Simulation summary

Within PBEsol + Boltzmann transport, hexagonal close-packed Ru(11-20) with one F adsorbate per cell (periodic surface cell of 80 Å²) (remark: the same calculation in r2SCAN missed its lab check) is found to have a diffuseness 1 - p of electron scattering (share of drift momentum lost, 0 if specular) of 0.709, an added resistivity times thickness per surface of a thick film (averaged over current directions) of 5.48 μΩ cm nm, an added resistivity times thickness per surface of a thick film (current along [0001]) of 2.93 μΩ cm nm, an added resistivity times thickness per surface of a thick film (current along [1-100]) of 8.04 μΩ cm nm, a diffuse-scattering cross-section per defect of 7.3 Å² and a rise in resistivity times thickness over the clean surface's, scaled to one defect per nm² of 0.57 μΩ cm nm.

Within PBEsol with spin–orbit coupling + Boltzmann transport, fcc Ir(111) slab with one Si adsorbate atom per surface supercell (periodic surface cell of 102 Å²) (remark: the same calculation in r2SCAN missed its lab check) is found to have a diffuseness 1 - p of electron scattering (share of drift momentum lost, 0 if specular) of 0.664, an added resistivity times thickness per surface of a thick film of 4.14 μΩ cm nm, a diffuse-scattering cross-section per defect of 17.4 Å² and a rise in resistivity times thickness over the clean surface's, scaled to one defect per nm² of 1.08 μΩ cm nm.

Within PBEsol + Boltzmann transport, D513 Ni2Al3(11-20) with a flat, clean surface (periodic surface cell of 135 Å²) (remark: the same calculation in r2SCAN missed its lab check on pure metals) is found to have a diffuseness 1 - p of electron scattering (share of drift momentum lost, 0 if specular) of 0.110, an added resistivity times thickness per surface of a thick film (averaged over current directions) of 3.06 μΩ cm nm, an added resistivity times thickness per surface of a thick film (current along [0001]) of 3.16 μΩ cm nm, an added resistivity times thickness per surface of a thick film (current along [1-100]) of 2.95 μΩ cm nm, a diffuseness 1 - p of electron scattering (share of drift momentum lost, 0 if specular) (before relaxation) of 0.122 and an added resistivity times thickness per surface of a thick film (if it were fully diffuse) of 27.80 μΩ cm nm.

Within PBEsol + Boltzmann transport, fcc Rh(100) under a thin melt-quenched SiO2 layer (layer of 39 atoms per nm², mean of 2 samples, 116 Å² surface cell) (remark: the same calculation in r2SCAN missed its lab check; a learned potential made the layer) is found to have a diffuseness 1 - p of electron scattering (share of drift momentum lost, 0 if specular) of 0.828 and an added resistivity times thickness per surface of a thick film of 5.55 μΩ cm nm.